{"compound": "Ir2SnPb3", "space_group": "Pn-3m", "system": "[001], [110] shear strain component = +3%", "method": "PBEsol", "strain energy [meV/atom]": 0.775, "shear stress component [GPa]": 0.350}
{"compound": "MgIn2HfO6", "space_group": "R3", "system": "uniaxially strained by -4.5% along [11-20], zero transverse strain", "method": "SevenNet-l3i5 (machine-learned potential)", "strain energy [meV/atom]": 21.36, "uniaxial tensile stress (negative in compression) [GPa]": -12.45}
{"compound": "ordered ZnS0.25Se0.75", "space_group": "Cm", "system": "-1.5% biaxial strain parallel to (001), zero out-of-plane strain", "method": "PET-OMAD-S (machine-learned potential)", "strain energy [meV/atom]": 4.674, "average in-plane normal stress (+ tensile, − compressive) [GPa]": -2.401}
{"compound": "RbLi2SbBr6", "space_group": "R-3", "system": "+0.8% (0001) biaxial strain", "method": "MS2", "strain energy [meV/atom]": 0.426, "average in-plane normal stress (+ tensile, − compressive) [GPa]": 0.266}